Computed values

| Formula | Symmetry | Functional | Result |
|---|---|---|---|
| C12H8F12I2N2 | P-1 | r2SCAN+rVV10 | mean electron effective mass 9.30 electron masses |
| CaPuIrO6 | P-31c | r2SCAN shifted to the HSE06 gap | onset of direct absorption at 10 per μm 0.96 eV; efficiency of an ideal solar cell 0.5 μm thick by direct absorption 30.0 % |